{"formula": "LiThNSe", "sg": "R-3m", "case": "Cd substituting for Li, 1 in 8", "xc": "HSE", "remark": "doubtful: the moment doesn't fit the electron count, so bands are partly filled on this k-mesh", "calculated largest gap near EF [eV]": 2.251, "calculated HOMO-LUMO energy gap ΔEHL [eV]": 0.000, "total spin moment ms of the cell [Bohr magnetons]": 0.750, "largest atomic spin magnetic moment [Bohr magnetons]": 0.050}
{"formula": "Ni₄Cu₃Zn", "sg": "No. 139", "case": "In_{Zn} defect, 1 of 4 replaced", "xc": "r²SCAN", "electronic density of states near the Fermi level (within about 0.4 eV) [states/eV per atom]": 1.105}
{"formula": "Ca₄Cu₃AgCo₂O₄S₄", "sg": "No. 21", "xc": "MACE-MPA-0 (machine-learned potential)", "remark": "doubtful: it relaxed to a cell whose proportions differ from the given one's by over 8%", "B0 [GPa]": 81}
{"formula": "HgZn₄S₂Te₃", "sg": "No. 160", "case": "(11-20) facet, slab thickness = 6.2 Å", "xc": "DFT-LDA", "calculated direct gap Eg,dir [eV]": 1.756}
{"formula": "MgCd₃TeSe₃", "sg": "No. 160", "xc": "HSE", "theoretical density [g/cc]": 5.048, "nearest-neighbor distance averaged over all atoms [Å]": 2.643, "cell parameter a [Å]": 8.768, "cell parameter along the c axis [Å]": 10.76, "average nearest-neighbor distance around Te (CN = 4) [Å]": 2.784, "average nearest-neighbor distance around Se (CN = 4) [Å]": 2.656}
{"formula": "AgIn4", "sg": "I4/m", "case": "(100) surface, 10.3 Å film", "xc": "HISS", "work function Φ [eV]": 4.15}
{"formula": "BiSbTe3", "sg": "R3m", "case": "sheet, 3 layers", "xc": "HSE03", "remark": "doubtful", "conduction band minimum below the vacuum level [eV]": 4.47}
{"formula": "Ag₂Al₃", "sg": "No. 12", "xc": "PET-OMAD-S (machine-learned potential)", "average volume per atom [Å³ per atom]": 16.2}
{"formula": "Cs₂TaOCl₅", "sg": "No. 107", "case": "V_{O}⁰ defect, 36 atoms per supercell", "xc": "DD-r²SCANH", "remark": "doubtful", "total spin moment ms of the cell [Bohr magnetons]": 2}
{"formula": "Au₂InSn", "sg": "No. 160", "case": "(11-20) facet, slab thickness = 4.0 Å", "xc": "r²SCAN", "remark": "doubtful: it includes the strain energy of another functional's geometry", "surface formation energy [J/m²]": 0.60}
{"formula": "ScFe₂Al₄", "sg": "No. 139", "xc": "r²SCAN+rVV10", "electronic density of states near the Fermi level (within about 0.4 eV) [states/eV per atom]": 0.512, "spin polarisation in the vicinity of the Fermi level [%]": -14.51, "largest atomic spin magnetic moment [Bohr magnetons]": 2.294}
{"formula": "Ga₅Al₃P₅As₃", "sg": "No. 1", "case": "Zn_{Al} defect (next to 1 As, 1 Ga and 2 P), 1 of 6 replaced", "xc": "HSE", "remark": "doubtful: it includes the strain energy of another functional's geometry", "energy of substitution [eV]": 1.27}
{"formula": "Ba₄AuGa", "sg": "No. 123", "xc": "r²SCAN", "cell parameter a [Å]": 4.094, "cell parameter along the c axis [Å]": 15.56}
{"formula": "BaHf₃N₄", "sg": "No. 194", "case": "Bi_{Hf} defect (site 2 of 2), 1 of 18 replaced", "xc": "PET-MAD-S 1.6 (machine-learned potential)", "energy of substitution [eV]": 6.35}
{"formula": "Sr₈Pd₅Au", "sg": "No. 82", "case": "Ag_{Pd} defect (site 1 of 2), 5% Ag-doped", "xc": "TASK", "electronic density of states near the Fermi level (within about 0.4 eV) [states/eV per atom]": 0.431}
{"formula": "Mg₃V₂O₈", "sg": "No. 166", "case": "(0001) facet, slab thickness = 13.7 Å", "xc": "HSEsol", "IP [eV]": 7.93}
{"formula": "CoPt₃Ni₂", "sg": "No. 12", "case": "(1 0 0) facet, slab thickness = 19.4 Å", "xc": "DFT-LDA", "magnetization M [μB/atom]": 0.69}
{"formula": "NaCN₄H₃O", "sg": "No. 51", "xc": "DFT-LDA", "calculated largest gap near EF [eV]": 4.909, "calculated HOMO-LUMO energy gap ΔEHL [eV]": 4.909}
{"formula": "HfAsO₄F", "sg": "No. 12", "case": "V_{F}⁰ defect, 28 atoms per supercell", "xc": "r²SCAN+D3(BJ)", "total spin moment ms of the cell [Bohr magnetons]": 1, "largest atomic spin magnetic moment [Bohr magnetons]": 0.174}
{"formula": "Hf₂Zr₂MoC₅", "sg": "No. 160", "xc": "r²SCAN", "cell parameter a [Å]": 3.257, "cell parameter along the c axis [Å]": 39.88}
{"formula": "Y₂C", "sg": "No. 164", "case": "(11-20) facet, slab thickness = 8.9 Å", "xc": "r²SCAN", "nearest-neighbor distance averaged over all atoms [Å]": 2.335, "height difference between the highest and lowest nuclei in the film [Å]": 7.189, "shortest nearest-neighbor distance [Å]": 2.282}
{"formula": "β-NaN₃", "case": "(10-10) facet, slab thickness = 7.4 Å", "xc": "DFT-LDA", "remark": "doubtful: it includes the strain energy of another functional's geometry", "surface formation energy [J/m²]": 0.49}
{"formula": "Cu₂SnSiF₁₂", "sg": "No. 2", "xc": "TM", "remark": "doubtful: it includes the strain energy of another functional's geometry", "formation energy from the elements [eV per atom]": -2.36}
{"formula": "In₂GeSiO₇", "sg": "No. 8", "case": "Si_{Ge}⁰ defect, 44-site supercell, all Δμ = 0 relative to the elemental phases", "xc": "LAK", "remark": "doubtful: it includes the strain energy of another functional's geometry", "formation energy [eV]": -3.85}